Calculated properties

optB88-vdW on rev-vdW-DF2 geometries predicts that an ordered monolayer of the thiol C18H38S (R-SH → RS* + ½ H2, R = octadecyl) on clean Ag(111) single-crystal surface (remark: not checked against measurements; without the metal adatoms that real thiolates bind; a small difference, which magnifies errors) has a grafting energy per additional molecule between grafting densities of 3.97 and 4.63 nm⁻² (negative = favourable) of -2.9 eV and a grafting energy per additional molecule between grafting densities of 4.63 and 5.56 nm⁻² (negative = favourable) of -2.7 eV.
optB88-vdW//rev-vdW-DF2 gives the reaction AlCpI* → Al(Cp)* + I* on Al/Sc-terminated Al3Sc(111) (remark: this method puts whole depositions too far uphill) a surface reaction energy ΔE, each adsorbate in its own cell of -0.14 eV.
r2SCAN+rVV10 gives Pca2₁ HfO₂ with 6.25% Ce on the cation sites ((001) layer strained biaxially by 0%, random alloy modelled by a single Hf₃₀Ce₂O₆₄ SQS, no domain walls, long axis as 1 and polarization direction as 3, fluorite taken as the nonpolar reference) (remark: not checked against measurements) a d33,f along the film normal of -3.77 pm/V.
r2SCAN-D4//rev-vdW-DF2 gives gaseous ZrC17H34O6 in the saturated vapor over solid Zr2(C8H13O3)2(OiPr)6 (C8H13O3 has SMILES CC([O-])=CC(=O)OC(C)(C)C) (molecular solid crystallizing in P-1, primitive cell containing 2 formula units) (remark: the same calculation in rev-vdW-DF2 missed its lab check on differences between like compounds; melting and decomposition are ignored; this method overstates metal-organics' vapor pressures, on average over tenfold; a very soft mode may overstate the entropy and pressure) a mole fraction at the temperature giving a vapor pressure of 1 Torr of 0.085.
harmonic transition-state theory on RPBE//rev-vdW-DF2 predicts that the reaction SiFN(CH3)2* → N(CH3)2* + SiF* on Si-terminated Mo3Si(110) has a log10 of the forward rate coefficient in s⁻¹ at 200 °C of 7.1, a log10 of the forward rate coefficient in s⁻¹ at 300 °C of 8.3, a log10 of the forward rate coefficient in s⁻¹ at 400 °C of 9.2 and a log10 of the reverse rate constant in s⁻¹ at 300 °C, per site at unit coverages of 10.6.
PBE0-D3(BJ)//ωB97X-D3(BJ) gives the gas-phase dissociative ionization e⁻ + GeMe3(NEt2) → GeMe2(NEt2) + CH3⁺ + 2 e⁻ (remark: not checked against measurements) an E_th (thermochemical, 0 K) of 13.15 eV.
r2SCAN + defect scattering theory gives S on Ir's site in Ir in Fm-3m a residual resistivity per atomic percent in the dilute limit of 4.94 μΩ cm per at.%.
PBE0-D3(BJ)/SMD//B3LYP-D4 gives the aqueous cleavage of the Si-Si bond of Si(AsH2)(SiH3)(OH)-SiH3 (a cluster model of silicon with arsenic) by HF (associative alternative to the lowest reaction path identified, at 1 M etchant with 3 more explicit waters) (remark: this method missed its lab check) a Gibbs energy of activation at 25 °C taken as the largest increase from the reactants or any preceding minimum of 98.5 kJ mol⁻¹.
r2SCAN+rVV10 on rev-vdW-DF2 geometries predicts that an ordered monolayer of the thiol C12H26S (R-SH → RS* + ½ H2, R = dodecyl) on clean Cu(111) single-crystal surface (3.64 molecules/nm², 1 per cell) (remark: not checked against measurements; without the metal adatoms that real thiolates bind) has an average reaction energy per adsorbate (uncoated surface and gas as reference, negative = favourable) of -2.37 eV.
RPBE//rev-vdW-DF2 predicts that an adlayer of OH on Al-terminated γ-TiAl(110) (slab cell with a surface area of 1.37 nm²) (remark: not checked against measurements; the surface itself rearranges) has an average formation energy per adsorbed species at 15.3 per square nanometre, relative to H₂O and H₂ in the gas phase of -0.98 eV, an average formation energy per adsorbed species at 17.5 per square nanometre, relative to H₂O and H₂ in the gas phase of -0.90 eV and an average formation energy per adsorbed species at 18.3 per square nanometre, relative to H₂O and H₂ in the gas phase of -0.82 eV.
r²SCAN predicts that an In atom (bonded to 5 O; to 6 O without the defect; 2.88 Å from the defect) at an O vacancy holding one H (charge +1; as H on metal; the missing O was bonded to 4 In; nearest metals In at 1.9 Å, In at 2.2 Å, In at 2.5 Å, Zn at 2.9 Å and In at 2.9 Å) in a-InZnO (In:Zn = 1:2) (remark: not checked against measurements; a learned potential made the glass; without the cell's charged background, about 0.2 eV higher per unit of positive charge; with the core hole its sign may differ) has an initial-state In 1s core-level binding energy shift relative to the In average in the defect-free film of 0.03 eV and an In 1s binding energy shift in the initial-state approximation, relative to the same atom without the defect of -0.12 eV.
ωB97M-V//ωB97X-D3(BJ) gives gaseous CrO2F⁺ (cation of: fluorodioxochromium) a spin multiplicity of the ground state of 1.
CCSD(T)//ωB97X-D3(BJ) predicts that the gas-phase EI fragmentation Te(SH) + e⁻ → [SH]⁺ + Te + 2e⁻ (remark: not checked against measurements) has an E_th (thermochemical, 0 K) of 12.53 eV.
transition-state theory on optB88-vdW//r2SCAN+rVV10 predicts that bis(cyclopentadienyl)ruthenium adsorbed on a full inhibitor layer of butylphosphonic acid (bound by BuPO3H2 → PC4H10O3* + ½ H2; 5.7 per nm²), less one molecule per cell, on clean (0001) facet of Ru (in-plane cell area 1.57 nm²) (remark: not checked against measurements; the reference layer relaxed to a lower form; with estimated vibrations) has an activation energy of non-dissociative desorption at 250 °C (Arrhenius) of 0.54 eV, a log10 of the first-order rate constant for molecular desorption in s⁻¹ at 150 °C of 9.8, a log10 of the first-order rate constant for molecular desorption in s⁻¹ at 250 °C of 11.1 and a log10 of the first-order rate constant for molecular desorption in s⁻¹ at 350 °C of 11.9.
HSE06 ΔSCF on r2SCAN+rVV10 geometries gives a surface Si atom (bonded to 3 Si, and to Cl of the adsorbate; 0.4 Å below the adsorbate-free surface's top heavy atom; one of 2 alike) beside intact adsorbed GaCl3 on adsorbate-free Si(100) with buckled Si-Si dimers in a p(2×2) arrangement (areal coverage of 0.85 per square nanometer) (remark: its lab check passed, but had no case like this; partly dissociated, with a bond stretched by over 18%; at best metastable, as a reacted form is lower) a Si 2p3/2 BE (vs. E_vac of the adsorbate-free surface, one-point calibration to experiment) of 105.03 eV and a Si 2p3/2 BE shift from the substrate signal of 0.73 eV.
HSE06 predicts that a-In-Ga-O (In:Ga = 2:1) containing an O_i defect (at a site where it relaxes in charge state 0 to a peroxide ion, with O–In bonds of 2.10 and 2.12 Å on one O and 2.27 and 2.33 Å on the other) (remark: a learned potential made the glass; not checked against measurements, and a related check on crystals missed; one site in one model) has a (0/2−) defect level above the top of the valence band of 1.76 eV.
r²SCAN predicts that Rh on Hf's site in monoclinic HfO2 in P21/c (net spin 2 μB at charge +1 and 1 μB at charge 0) (remark: the spin is unsure; this method missed its lab check) has a (+/0) defect level above the top of the valence band of 0.55 eV and a (+/0) defect level below the bottom of the conduction band of 4.04 eV.
r²SCAN gives a Na_Ga center in zinc-blende gallium arsenide in No. 216 (defect charge of -2) (remark: such values missed their lab check; one k-point can split like atoms by about 0.3 eV) an average change in arsenic 3d binding energy from its perfect-crystal value for 4 atoms 2.6 Å from the defect center (initial-state approximation) of -1.30 eV.
HSE06-D3(BJ)//r2SCAN+rVV10 predicts that the etch step (*O)TiF3 + HF(g) + H2O(g) → *OH + H2O(g) + TiF4(g) (HF breaking the last Ti-O back bond, with H2O as the proton's relay; once the site has reacted with 2 HF; Ti in place of the reacting Si atom; the site also has a dative bond to *OH) on α-cristobalite SiO2(101) with 4.9 single silanols per nm² (1.63 nm² cell) (remark: r2SCAN+rVV10 missed its lab check on barriers; a higher saddle may lie on the way; the saddle covers only a later part of the step; the saddle covers only part of the step) has an E(TS) − E(adsorbed products) of 0.80 eV.
PBEsol + Boltzmann transport with a constant mean free path predicts that osbornite (titanium nitride) (DFT-r2SCAN optimised crystal structure) (remark: the same calculation in r2SCAN missed its lab check) has a low-field ordinary Hall constant at 295 K (positive if hole-like) of -0.874 ×10⁻¹⁰ m³/C.
r²SCAN predicts that interstitial W in wurtzite GaN in P63mc (net spin 0 μB at charge +4 and 1 μB at charge +3, in a metastable form at charge +3) (remark: such energies were too low in their lab check) has a classical (Franck-Condon) emission energy for radiative electron capture at charge +4 of 0.73 eV and a Franck-Condon photoionization energy for hole release from charge +4 of 1.64 eV.
r2SCAN+rVV10//rev-vdW-DF2 gives MoO₂F₂ adsorbed on Mo(110) with an H precoverage of 10.7 nm⁻² (slab cell with a surface area of 1.12 nm²) (remark: the same calculation in rev-vdW-DF2 missed its lab check on clean surfaces; it may split as it lands) a coverage-induced change in adsorption energy from the clean surface (positive if weaker) of 0.51 eV.
r2SCAN+rVV10 predicts that tetragonal (P42/nmc) HfO₂:Be with Be at a cation-site fraction of 3.12% and compensating V_O at an O-site fraction of 1.56% (0% biaxial strain relative to the polar phase's (001) plane, lowest-energy orientation for this phase, one Hf₃₁BeO₆₃ SQS cell) (remark: the tetragonal cell is distorted, and is tetragonal only on average) has a volume per cation of 33.20 Å³ and a (σ_xx + σ_yy)/2 with z along the plane normal, tensile positive of 1.2 GPa.
transition-state theory on ωB97M-V//r2SCAN+rVV10 predicts that the reaction SnH4(g) + H* → SnH3* + H2(g) (exchange with a surface group; the two bonds swap partners) at a surface Ge atom next to Ge on H-passivated Si(001)-(2×1) (in-plane supercell area 2.36 nm²) (remark: not checked against measurements) has a log k (base 10, s⁻¹) referenced to the adsorbed state, T = 800 °C of 2.0.